tetragonal Cr3MnTe4 in P-42m, no. 111 | PBEsol+DMFT | largest long-lived d-shell local moment in the paramagnetic state 4.057 Bohr magnetons | largest equal-time local magnetic moment of any d shell 4.195 Bohr magnetons